First-principles data

compound; space group; system; theory; remark; result
PtSiS; Pbca; -; r2SCAN+rVV10; -; lattice thermal conductivity in its best direction at 300 K by the Boltzmann equation in r2SCAN 41.59 W/(m K)
As₂Se₂S; C2/m, #12; -; r2SCAN+rVV10; -; formation energy -0.12 eV/atom
Ba₂RuC₁₈H₁₈Cl₆; P1̄, #2; -; r2SCAN+rVV10; -; net magnetic moment 0.00 μB/atom
Ag₂InAlTe₄; Pc, #7; -; r2SCAN; -; volume 32.4 Å³/atom
laitakarite (Bi₄Se₂S); -; -; r2SCAN+rVV10; -; bulk modulus 38 GPa
CdZnGe₂P₄; I4̄, #82; -; HSE06+D3; -; "calculated least direct gap 2.08 eV; calculated band gap with spin-orbit coupling 1.95 eV; density 4.53 g/cm³; energy above competing phases 10 meV/atom"
Ba₃FeWMoO₉; P4mm, #99; -; r2SCAN; -; bulk modulus 132 GPa
Cs₃P₇; R3, #146; -; r2SCAN+rVV10; -; volume 34.6 Å³/atom
Ir₃InB; Pm3̄m, #221; (111) face; r2SCAN; -; surface energy 1.81 J/m2
Cu4TiSe4; P-43m; temperature: 300, bands: hse06, carriers: electrons, doping: 19; r2SCAN's bands fitted to HSE06's (with spin-orbit coupling); -; band gap of the bands used, in HSE06 with spin-orbit coupling 2.14 eV
Li₃LuAt₆; C2, #5; -; r2SCAN+rVV10; -; formation energy -1.19 eV/atom
BeCo₂O₄; Pnma, #62; temperature: 300; Boltzmann equation in the hybrid HSE06; -; "mean lattice thermal conductivity at 300 K by the Boltzmann equation in HSE06 81.91 W/(m K); lattice thermal conductivity in HSE06 at 300 K in the worst direction 73.1 W/(m K); ratio of the best direction's lattice thermal conductivity to the worst's at 300 K by the Boltzmann equation in HSE06 1.23; mean width of the phonons, as a share of their frequency, at 300 K by the Boltzmann equation in HSE06 0.26 %; share of the lattice thermal conductivity that is tunnelling between modes at 300 K by the Boltzmann equation in HSE06 0.52 %"
Al₄Rh₂O₉; P6₃22, #182; -; HSE06; -; net magnetic moment 0.00 μB/atom
Li₂TiO₃; Fddd, #70; -; r2SCAN+U, harmonic; -; "mean phonon frequency by r2SCAN+U 388 cm⁻¹; zero-point energy by r2SCAN+U 72.2 meV per atom; top of the phonon spectrum by r2SCAN+U 778 cm⁻¹; harmonic heat capacity per volume at 298 K by r2SCAN+U 3.49 MJ/(m³·K)"
Cu2HgTiTe4; P-42m; temperature: 600, bands: hse06, carriers: holes, doping: 19; phonons at Γ and the response to a field (r2SCAN); -; "static permittivity, as AMSET was given it 10.7; polar phonon's effective energy 11 meV"
Cd₂In₆Sn₂AsP₉; P1, #1; (102̄) face; r2SCAN+rVV10; may be polar; surface energy 0.91 J/m2